Computed values

formula, symmetry, case, method, remark, result
beta-GaAlO₃(100) slab, "C2/m, No. 12", 11.9 Å thick layer, PBE, -, electron affinity χ 4.01 eV
Cu, -, "neutral vacancy, 27-atom supercell", PBE, -, "near-Fermi-level density of states (DOS, window half-width ≈ 0.4 eV) 0.283 states/eV per atom"
MgSnSb2, R3m, "Bi substituting for Sn, 1 in 7", r2SCAN, doubtful, "near-Fermi-level density of states (DOS, window half-width ≈ 0.4 eV) 0.202 states/eV per atom"
Al₂SbAs, "P4̄m2, No. 115", "tin incorporated on the arsenic sublattice, sublattice concentration 1/8", r2SCAN, doubtful: it includes the strain energy of another functional's geometry, ΔE_sub 2.06 eV